Within mBEEF, CdSnTe2 [R-3m] is found to have a computed band gap of 0.0 eV.

Within MACE-MPA-0 (machine-learned potential), AgBaGa3 [I4mm] (remark: without LO-TO splitting) is found to have a highest Γ-point phonon frequency of 144 cm⁻¹.

Ag2Se2Sr [P-3m1] was studied in PBEsol, where its C13 equals 39.43 GPa, its C33 equals 86.31 GPa, its C44 equals 10.18 GPa, its Poisson's ratio ν_H in the Hill approximation equals 0.363, its longitudinal wave velocity of the polycrystalline aggregate equals 3.518 km s⁻¹ and its polycrystalline transverse sound velocity equals 1.629 km s⁻¹.

Ag2CdSnTe4 [I-42m] was studied in HSE06, where its computed band gap equals 0.6 eV.

Within LDA, Sr3Sc2O7 [I4/mmm] is found to have an E_form of -3.4 eV per atom.

Within HSE06, CaCu2Ga4Y [Amm2] (remark: doubtful: it includes the strain energy of another functional's geometry) is found to have an E_form of -0.5 eV per atom.

Within HSE06, Ga5P3Sb2 [R3m] (+1% biaxial strain in the (11-20) plane) is found to have a computed E_g^dir of 0.166 eV, a total energy per atom referenced to zero strain of 2.424 meV/atom and a mean in-plane normal stress in the tension-positive convention of 1.611 GPa.

NaCaAsO4 [I-4] was studied in WC, where its E_form equals -2.0 eV per atom.

Within PBEsol, CoNi2Y3 [P4/mmm] is found to have a magnetic moment of 0.1 μB per atom.

K3RbI4 [Cmmm] was studied in r2SCAN+D4, where its computed band gap equals 4.6 eV.

Fe2GeLa [R-3m] was studied in HSE06, where its magnetic moment equals 1.2 μB per atom.

AgCsSe2Zn [Cmme] was studied in r²SCAN (remark: doubtful), where its directionally averaged hole effective mass (harmonic mean) equals 0.932 m₀.